Calculated properties

tetragonal Ti3Sb in I4/mcm, #140, (101) surface plane, 4.6 Å thick by MS-PBEl -> average DOS within approximately ±0.2 eV of the Fermi level 0.954 states/eV per atom
orthorhombic RuB2 in Pmmn, #59, (100) surface plane, 5.7 Å thick by DFT-PBEsol -> average DOS within approximately ±0.2 eV of the Fermi level 0.364 states/eV per atom
tetragonal Nb2Ir2In in P4/mbm, #127 by DFT-PBEsol -> average DOS within approximately ±0.2 eV of the Fermi level 0.522 states/eV per atom, Voigt–Reuss–Hill shear modulus 72.52 GPa, polycrystalline Young's modulus (Hill) 195.8 GPa, C11 274.3 GPa, C12 208.4 GPa, C13 150.7 GPa
tetragonal Hf2Ti3CN4 in I4mm, #107, (110) surface plane, 4.4 Å thick by HSEsol (remark: doubtful) -> average DOS within approximately ±0.2 eV of the Fermi level 0.295 states/eV per atom
tetragonal Au2Zn2In in I4/mmm, #139, (101) surface plane, 10.7 Å thick by DFT-PBEsol -> average DOS within approximately ±0.2 eV of the Fermi level 0.280 states/eV per atom
trigonal Sc2ZrN3 in P-3m1, #164, (10-10) surface plane, 11.0 Å thick by optB88-vdW -> average DOS within approximately ±0.2 eV of the Fermi level 0.257 states/eV per atom
ScCoC2, (100) surface slab, roughly 12 angstroms thick by rev-vdW-DF2 -> average DOS within approximately ±0.2 eV of the Fermi level 0.274 states/eV per atom
trigonal Sc2Au3In in P-3m1, #164, (10-10) surface plane, 8.2 Å thick by DFT-HSE06 -> average DOS within approximately ±0.2 eV of the Fermi level 0.383 states/eV per atom
Ti2RuNiGe2 in Pmn21, (100) surface, 3.8 Å film by DFT-r2SCAN -> average DOS within approximately ±0.2 eV of the Fermi level 0.696 states/eV per atom
rhombohedral Pt2Cu3Al2 in R3m, #160, (11-20) surface plane, 5.5 Å thick by DFT-PBEsol -> average DOS within approximately ±0.2 eV of the Fermi level 0.407 states/eV per atom
hexagonal Y6FeSn2 in P-62m, #189 by DFT-r2SCAN -> average DOS within approximately ±0.2 eV of the Fermi level 0.490 states/eV per atom, spin polarisation near the Fermi level -6.34 %, maximum site-projected spin moment 2.671 Bohr magnetons
trigonal Pd2Ag7 in P-31m, #162, (0001) surface plane, 6.9 Å thick by DFT-PBEsol (remark: doubtful) -> average DOS within approximately ±0.2 eV of the Fermi level 0.459 states/eV per atom
rhombohedral LaPt4CuGa2 in R-3m, #166 by r2SCAN+SOC -> average DOS within approximately ±0.2 eV of the Fermi level 0.395 states/eV per atom
hexagonal ScCu3Ga2 in P63/mmc, #194, (10-10) surface plane, 7.2 Å thick by HISS -> average DOS within approximately ±0.2 eV of the Fermi level 0.368 states/eV per atom
rhombohedral Mg4PtSi2 in R-3m, #166, (11-20) surface plane, 11.0 Å thick by DFT-HSE06 -> average DOS within approximately ±0.2 eV of the Fermi level 0.373 states/eV per atom
YPt3As in I4mm, (100) surface, 6.0 Å film by DFT (LDA) -> average DOS within approximately ±0.2 eV of the Fermi level 0.467 states/eV per atom
tetragonal TiTa2Mo3 in P4/mmm, #123, (110) surface plane, 9.0 Å thick by DFT (LDA) -> average DOS within approximately ±0.2 eV of the Fermi level 1.027 states/eV per atom
tetragonal Ti4CoCu3 in I4mm, #107, (100) surface plane, 4.3 Å thick by DFT-PBEsol -> average DOS within approximately ±0.2 eV of the Fermi level 1.012 states/eV per atom
monoclinic Ta3V2C5 in C2/m, #12 by r2SCAN+SOC -> average DOS within approximately ±0.2 eV of the Fermi level 0.319 states/eV per atom
tetragonal CaHfIr in P4/nmm, #129, (100) surface plane, 9.0 Å thick by DFT-HSE06 -> average DOS within approximately ±0.2 eV of the Fermi level 0.602 states/eV per atom
Ti3Ag in P4/nmm, (100) surface, 8.6 Å film by HSE03 -> average DOS within approximately ±0.2 eV of the Fermi level 0.742 states/eV per atom
orthorhombic Ta2SnSe4 in Imm2, #44 by vdW-DF2 -> average DOS within approximately ±0.2 eV of the Fermi level 0.392 states/eV per atom
tetragonal CsCuF3 in I4/mcm, #140, (100) surface plane, 12.9 Å thick by BEEF-vdW (remark: doubtful) -> average DOS within approximately ±0.2 eV of the Fermi level 0.231 states/eV per atom
trigonal TiTa6Nb2 in P-3m1, #164, (11-20) surface plane, 6.9 Å thick by DFT-HSE06 -> average DOS within approximately ±0.2 eV of the Fermi level 0.947 states/eV per atom